First-principles data

CH3CH(CH3)OH* dissociation to CH3C(CH3)OH* and H* on the Rh(111) surface at a Cp precoverage of 1.9 nm⁻², in-plane cell area 1.57 nm²
functional: harmonic transition-state theory on optB88-vdW//rev-vdW-DF2
remark: the same calculation in rev-vdW-DF2 missed its lab check on clean surfaces' barriers; may be too fast, as any rise to the separated fragments isn't counted
log10 of the rate constant of the forward reaction in s⁻¹ at 200 °C: 5.4
log10 of the rate constant of the forward reaction in s⁻¹ at 300 °C: 6.8
log10 of the rate constant of the forward reaction in s⁻¹ at 400 °C: 7.7

the reaction Ni(tmeda)Cl2* + Al(CH3)3* → Ni(tmeda)Cl* + Al(CH3)3Cl* on Al-terminated NiAl(100), tmeda: tetramethylethylenediamine
functional: harmonic transition-state theory on rev-vdW-DF2
remark: this method missed its lab check on barriers; the barrier may be far too high, as the path may not begin at the reactant's lowest pose; only an estimate, as no saddle converged
log10 k_fwd (s⁻¹ per site, unit coverages) at 200 °C: 9.9
log10 k_fwd (s⁻¹ per site, unit coverages) at 300 °C: 10.5
log10 k_fwd (s⁻¹ per site, unit coverages) at 400 °C: 10.9

reaction MoCp(CO)2(NO)* → MoCp(CO)(NO)* + CO* on Mo(110) precovered with 9.1 CO per nm², in-plane cell area 1.75 nm²
functional: harmonic transition-state theory on optB88-vdW//rev-vdW-DF2
remark: the same calculation in rev-vdW-DF2 missed its lab check on clean surfaces' barriers; an adsorbed state may be short-lived; the barrier may be too high, as the path starts above the reactants' lowest state; may be too fast, as any rise to the separated fragments isn't counted
log10 of the rate constant of the forward reaction in s⁻¹ at 200 °C: -3.3
log10 of the rate constant of the forward reaction in s⁻¹ at 300 °C: -0.3
log10 of the rate constant of the forward reaction in s⁻¹ at 400 °C: 1.8

reaction Ir(MeCp)(chd)* → Ir(cyclo[CH2CHCHCHCHCH])(MeCp)* + H* on Ir(211) precovered with 7.7 NH per nm², 1.82 nm² cell, chd: 1,3-cyclohexadiene
functional: harmonic transition-state theory on RPBE//rev-vdW-DF2
remark: an adsorbate's ring lies on the surface, and has nearly left its metal; the barrier may be far too high, as the path may not begin at the reactant's lowest pose; the barrier may be too low, as DFT didn't follow the whole path; DFT didn't follow the whole path; may be too fast, as any rise to the separated fragments isn't counted; the reactant is unbound in this method, so this means little
log10 of the rate constant of the forward reaction in s⁻¹ at 200 °C: -1.3
log10 of the rate constant of the forward reaction in s⁻¹ at 300 °C: 1.4
log10 of the rate constant of the forward reaction in s⁻¹ at 400 °C: 3.2

reaction Cu(hfac)(cod)* → Cu(hfac)* + cod* on Al-terminated θ-CuAl2(001) precovered with 3.8 CH3 per nm², 1.83 nm² cell, cod: 1,5-cyclooctadiene, hfac: hexafluoroacetylacetonate
functional: harmonic transition-state theory on r2SCAN+rVV10//rev-vdW-DF2
remark: the same calculation in rev-vdW-DF2 missed its lab check on clean surfaces' barriers; the surface itself rearranges; a bond is so stretched that an adsorbate may be little more than its pieces; an adsorbed state may be short-lived; it may split as it lands; the saddle has no imaginary mode on a rigid slab; the search may have missed a lower arrangement of the layer; may be too fast, as any rise to the separated fragments isn't counted; further bonds break past the saddle
log10 of the rate constant of the forward reaction in s⁻¹ at 200 °C: 1.8
log10 of the rate constant of the forward reaction in s⁻¹ at 300 °C: 3.8
log10 of the rate constant of the forward reaction in s⁻¹ at 400 °C: 5.2

reaction Al(iPr-amd)(CH3)* → Al(iPr-amd)* + CH3* on Al/Cu-terminated η2-CuAl(001) (axes b < c < a), iPr-amd: N,N'-diisopropylacetamidinate
functional: harmonic transition-state theory on rev-vdW-DF2
remark: this method missed its lab check on barriers; the barrier may be far too high, as the path may not begin at the reactant's lowest pose
log10 of the rate constant of the forward reaction in s⁻¹ at 200 °C: 3.1
log10 of the rate constant of the forward reaction in s⁻¹ at 300 °C: 5.4
log10 of the rate constant of the forward reaction in s⁻¹ at 400 °C: 7.0
log10 of the backward rate constant in site⁻¹ s⁻¹ at 300 °C and unit coverages: 8.7

the reaction SiIOCH(CH2N(CH3)2)(CH3)* → SiOCH(CH2N(CH3)2)(CH3)* + I* on Ni/Si-terminated NiSi(010) (axes b < a < c)
functional: harmonic transition-state theory on r2SCAN+rVV10//rev-vdW-DF2
remark: the same calculation in rev-vdW-DF2 missed its lab check on barriers
log10 of the rate constant of the forward reaction in s⁻¹ at 200 °C: 9.4
log10 of the rate constant of the forward reaction in s⁻¹ at 300 °C: 10.0
log10 of the rate constant of the forward reaction in s⁻¹ at 400 °C: 10.4
log10 of the backward rate constant in site⁻¹ s⁻¹ at 300 °C and unit coverages: 8.4

the reaction HI* → H* + I* on Mo/Si-terminated tetragonal MoSi2(110)
functional: harmonic transition-state theory on r2SCAN+rVV10//rev-vdW-DF2
remark: the same calculation in rev-vdW-DF2 missed its lab check on barriers
log10 of the rate constant of the forward reaction in s⁻¹ at 200 °C: 11.3
log10 of the rate constant of the forward reaction in s⁻¹ at 300 °C: 11.6
log10 of the rate constant of the forward reaction in s⁻¹ at 400 °C: 11.7
log10 of the backward rate constant in site⁻¹ s⁻¹ at 300 °C and unit coverages: 0.8
log10 of the reactive sticking coefficient at 300 °C: 0.0